Computed values

Q: What does rev-vdW-DF2//PBE0-D3(BJ) give for the gas-phase reaction Nb(CH3O)5 → NbO(CH3O)4 + CH3 (remark: not checked against measurements)?
A: The enthalpy of reaction at 298 K is 352.2 kJ/mol.

Task: estimate the HSE06 on r²SCAN geometries result for an In atom (bonded to 4 O and 1 H; to 5 O without the defect; 2.29 Å from the defect) at an O vacancy holding one H (charge +1; as H on metal; the missing O was bonded to 3 In; nearest metals In at 2.0 Å, In at 2.2 Å, In at 2.3 Å, Ga at 3.2 Å and Zn at 3.6 Å) in low-density a-InGaZnO₄ model with ρ = 4.75 g·cm⁻³ (remark: such values missed their lab check, which had only other elements; a learned potential made the glass).
Answer: ¹¹⁵In quadrupolar coupling constant C_Q -419 MHz